Calculations on BaCuSeS (space group Cmce) with r²SCAN yield a net magnetic moment of 0.00 μB/atom.

With HSE, we obtain for CuNb₂Br₂F₁₂ (space group P1̄) a calculated band gap of 2.83 eV.

With r²SCAN+rVV10, we obtain for Ni₂SeS (space group R3m) a largest atomic moment of 0.41 μB, a magnetisation of 0.01 T and a size of the spin polarisation at Fermi level of 4 %.

Calculations on NiSnSb₂S₆ (space group P1̄) with r²SCAN+rVV10 yield a formation energy of -0.38 eV/atom.

Calculations on NiPd₆Ga (space group P4/mmm) with r²SCAN yield a net magnetic moment of 0.00 μB/atom.

With r²SCAN+U, we obtain for Ni2Sc2O5 (space group Cmc21) a volume of 10.2 Å³/atom.

With r²SCAN+rVV10, we obtain for Pb₂S (space group P6₃/mmc) a net magnetic moment of 0.00 μB/atom.

Calculations on Co₂GaB (space group Pmm2) with r²SCAN yield a formation energy of -0.21 eV/atom.